r2SCAN+rVV10 predicts that Sn3SiO5 (Pbcm, No. 57) has a cell volume per atom of 15.2 Å³ per atom. r²SCAN predicts that LaMnSiB3 (I4/mmm, No. 139) has a cell volume per atom of 13.7 Å³ per atom. r²SCAN predicts that a (111)-oriented V3SnC surface (Pm-3m, No. 221) has an E_surf of 2.01 J/m². r²SCAN gives RbCeHgO3 (C2/m) an E_form of -2.28 eV atom⁻¹. r2SCAN+U gives LaMoO4 (P4/nmm, No. 129) a net magnetization of 0.00 μB/atom. PBEsol predicts that Hf3Fe2CuSn3 (P-62m, No. 189) has a shear modulus of 66 GPa and a Young's modulus of elasticity of 170 GPa. r2SCAN+rVV10 gives ScAl4Bi4 (P-3m1) an E_form of 0.08 eV atom⁻¹. r²SCAN gives ZrCrAs (Pnma, No. 62) an E_form of -0.80 eV atom⁻¹. r²SCAN predicts that B3AsO6 (R3) has a shear modulus of 27 GPa and a Young's modulus of elasticity of 61 GPa. r²SCAN predicts that a (10-12)-oriented PdAs2O6 surface (P-31m, No. 162) has an E_surf of 1.02 J/m². r²SCAN gives Sr2Be3Sc2B2O11 (I-4m2) a cell volume per atom of 10.3 Å³ per atom. r²SCAN predicts that Ba3Ir2O9 (P63/mmc, No. 194) has a shear modulus of 36 GPa and a Young's modulus of elasticity of 94 GPa.